DFT results

crystal; functional; work of separation [J/m²]; smallest cross-interface atomic separation [Å]; interface dipole Δ [eV]
hexagonal MoSe₂(0001)/half-Heusler LiAlSi(110) stack; r2SCAN+rVV10; 0.350; 2.68; 0.455
cubic InSb(110)/cubic SrTiO₃(110) stack; r2SCAN+rVV10; 0.435; 2.01; -0.0226
R-3m B(10-11) on C2/m Y2Si2O7(010); r2SCAN+rVV10; 2.42; 1.44; 2.91
R-3c AlF3(01-12) on P63mc GaN(10-10); r2SCAN+rVV10; 0.994; 1.91; 1.70